With r2SCAN+D3(BJ), we obtain for a 2D sheet of NbSiSe (space group P4/nmm) (number of layers: 2) a near-Fermi-level density of states (DOS, window half-width ≈ 0.2 eV) of 0.379 states/eV per atom. With DSH, we obtain for As substituting for S (next to 3 Sn) in HfSn3S6Se2 (space group C2/m) (1 in 12) a theoretical largest spacing between adjacent energy levels near the Fermi level of 0.648 eV, a theoretical E_LUMO − E_HOMO of 0.648 eV, a net spin magnetisation per cell of 1 μ_B and a maximum site-projected spin moment of 0.403 μ_B. Calculations on the neutral C interstitial in Mg2Pt3Ga2 (space group R-3m) (28-atom host supercell) with DFT-HSE06 yield a near-Fermi-level density of states (DOS, window half-width ≈ 0.4 eV) of 0.246 states/eV per atom. With HLE16, we obtain for β-Co2As2O7 (space group C2/m) a maximum site-projected spin moment of 2.614 μ_B. Calculations on the (11-20) surface of Sc2Zr3Zn2 (space group R3m) (4.8 Å film) with r2SCAN+SOC (remark: doubtful: it includes the strain energy of another functional's geometry) yield a surface energy of 1.5 J/m2. With DFT-r2SCAN, we obtain for Sn incorporated on the Si sublattice (site 1 of 2) in two-layer pseudowollastonite (CaSiO3) (1 in every 6 substituted) a ΔE_sub of 5.7 eV. Calculations on W incorporated on the Mo sublattice (site 2 of 3) in NbVMo6 (space group P4/mmm) (1 in every 24 substituted) with DFT-r2SCAN yield a near-Fermi-level density of states (DOS, window half-width ≈ 0.4 eV) of 0.510 states/eV per atom. Calculations on S substituting for O (next to 1 P) in Y2VPO8 (space group I-4m2) (1 in 24) with DFT-r2SCAN yield a cell parameter a of 7.114 angstrom, a c-axis length of 6.205 angstrom, a mean dopant–nearest-neighbour distance of 1.969 angstrom and a volume change per atom of 3.222 %. With TM, we obtain for YNbAsO (100) (space group P4/nmm) (d_slab = 9.8 Å) (remark: doubtful: it includes the strain energy of another functional's geometry) a surface energy of 1.8 J/m2. Calculations on KHI2 (space group I4/mcm) with DFT-PBEsol yield a hole effective mass (harmonic mean over directions) of 0.694 m0, a Voigt–Reuss–Hill shear modulus of 5.81 GPa, a Hill-averaged Young's modulus of 14.85 GPa, a C11 of 22.93 GPa, a C12 of 11.94 GPa and a C13 of 5.90 GPa. Calculations on ScInSe2 (space group R-3m) with DFT-r2SCAN yield a hole effective mass (harmonic mean over directions) of 0.207 m0. Calculations on the (110) surface of Ti2NbRh3 (space group P4/mmm) (4.1 Å film) with DFT-r2SCAN yield an E_vac − E_F of 4.2 eV. Calculations on GaIn2N3 (space group Cc) with GW (G0W0@HSE06) yield a strong optical absorption onset E_onset at 10 μm⁻¹ of 2.447 eV, a reflectance at 589 nm of 19.40 %, a refractive index at a wavelength of 589 nm of 2.518, a k at 589 nm of 0.346, a refractive index at a wavelength of 193 nm of 2.500 and a k at 193 nm of 1.047. With EAM (force field), we obtain for Fe3Pd4Ni2 (space group C2/m) a cell volume per atom of 13 Å³ per atom. With DFT-PBEsol, we obtain for CaZn2Si2 (100) (space group I4/mmm) (d_slab = 4.2 Å) (remark: doubtful) a near-Fermi-level density of states (DOS, window half-width ≈ 0.2 eV) of 0.452 states/eV per atom. With DFT-PBEsol, we obtain for Sc6Au5Ga (space group C2/m) a near-Fermi-level density of states (DOS, window half-width ≈ 0.4 eV) of 0.799 states/eV per atom. With DFT-r2SCAN, we obtain for Si incorporated on the Ga sublattice (next to 4 Sb) in InGa3P2Sb2 (space group P-4m2) (1 in every 12 substituted) a cell parameter a of 4.191 angstrom, a c-axis length of 11.78 angstrom, an average distance from the dopant site to its 4 nearest neighbors of 2.599 angstrom and a volume change per atom of 0.407 %. Calculations on La6BiSbO6 (space group Cm) with MACE-MPA-0+D3(BJ) (machine-learned potential) yield a bulk modulus of 81 GPa. With DFT-PBEsol, we obtain for Pb incorporated on the In sublattice in LiInSi2O6 clinopyroxene (1 in every 4 substituted) a net spin magnetisation per cell of 1 μ_B and a maximum site-projected spin moment of 0.188 μ_B. Calculations on Ga incorporated on the Zn sublattice in Sc4AgZn2In (space group R-3m) (1 in every 8 substituted) with DFT-r2SCAN yield a near-Fermi-level density of states (DOS, window half-width ≈ 0.4 eV) of 0.740 states/eV per atom. Calculations on Ga3AlPAs3 (11-20) (space group P3m1) (d_slab = 4.0 Å) with DFT-r2SCAN yield an electron affinity of 3.7 eV. With PET-OMat-S (machine-learned potential), we obtain for In3GaAl2P3Sb2As (space group R3) a transverse wave speed c_T in a polycrystalline solid of 2.383 km/s and a Θ_D (elastic) of 263.7 K. With DFT-PBEsol, we obtain for a neutral Sb interstitial in Ti2SbS (space group R3m) (52-atom cell, from the pure elements) an energy of formation of 5.4 eV. With rVV10, we obtain for Sc substituting for Ca in CaGe3S4 (space group Pm) (1 in 4) a cell parameter a of 4.027 angstrom, a b lattice parameter of 3.892 angstrom, a c-axis length of 11.22 angstrom, an average distance from the dopant site to its 6 nearest neighbors of 2.669 angstrom and a volume change per atom of -1.956 %. With DFT-HSE06, we obtain for Ba2ZrSnO6 (space group Fm-3m) a cell volume per atom of 14 Å³ per atom. With DFT-r2SCAN, we obtain for the (010) surface of Zr2Ti3RuN6 (space group C2/m) (4.6 Å film) a mean nearest-neighbour (NN) spacing of 2.098 angstrom, a height difference between the highest and lowest nuclei in the film of 2.994 angstrom and a shortest interatomic distance of 2.021 angstrom. Calculations on the (101) surface of CeRuAsO (space group P4/nmm) (7.2 Å film) with PET-OMat-S (machine-learned potential) yield a surface energy of 1.4 J/m2. With DFT-r2SCAN, we obtain for a neutral Al vacancy in Nb2RhAl3 (space group P63/mmc) (36-atom cell, from the pure elements) an energy of formation of 3.2 eV. With rev-vdW-DF2, we obtain for Ba2AuO2I (11-20) (space group R-3m) (d_slab = 8.7 Å) a theoretical band gap of 2.0 eV. With rMS-RPBEl, we obtain for a 2D sheet of ScSiSe3 (space group R-3) (number of layers: 2) an ionisation energy of 6.2 eV. With DFT-r2SCAN, we obtain for a neutral Ge monovacancy (next to 1 Pd and 3 Pt) in PtPdGe4 (space group R-3m) (24-atom host supercell) a near-Fermi-level density of states (DOS, window half-width ≈ 0.4 eV) of 0.365 states/eV per atom. Calculations on BaPdIn (10-10) (space group P-62m) (d_slab = 13.4 Å) with r2SCAN+D3(BJ) (remark: doubtful: it includes the strain energy of another functional's geometry) yield a surface energy of 0.8 J/m2.